The reaction Al* + 3 F* + TMEDA(g) → AlF3(TMEDA)(g) (TMEDA = tetramethylethylenediamine) at the added Al atom (originally bonded to 5 F) on α-AlF3(01-12) with one extra AlF3 formula unit (surface unit cell of 1.92 nm²) was studied in r2SCAN+rVV10 (remark: not checked against measurements), where its overall reaction energy per atom removed equals 1.21 eV.
Within HSE06-D3(BJ)//r2SCAN+rVV10, the reaction Hf* + 4 F* + 4 SiBr4(g) → Hf vacancy + HfBr4(g) + 4 SiFBr3(g) at a top Hf atom (originally bonded to 6 F) on HfF4(100) surface (surface unit cell of 1.52 nm²) (remark: r2SCAN+rVV10 missed its lab check on which materials etch) is found to have an overall reaction energy per atom removed of 2.02 eV.
The reaction Al* + 3 F* + 2 C2H6(g) → Al vacancy + AlF(C2H5)2(g) + 2 HF(g) at a top Al atom (originally bonded to 2 O and 2 F) on amorphous Al2O3 surface with an F coverage of 7.2 nm⁻² (surface unit cell of 1.11 nm²) was studied in r2SCAN+rVV10 (remark: this method missed its lab check on which materials etch; one patch of a glass that a learned potential made; the surface is metastable, as it has a lower form), where its overall reaction energy per atom removed equals 7.33 eV.
Within rev-vdW-DF2//r2SCAN+rVV10, the reaction Hf* + 4 F* + 2 NH3(g) → Hf vacancy + HfF4(NH3)2(g) at a top Hf atom (originally bonded to 5 F and 1 O) on amorphous HfO2 surface with an F coverage of 6.7 nm⁻² (surface unit cell of 1.19 nm²) (remark: not checked against measurements; one patch of a glass that a learned potential made; the surface is metastable, as it has a lower form) is found to have an overall reaction energy per atom removed of 1.63 eV.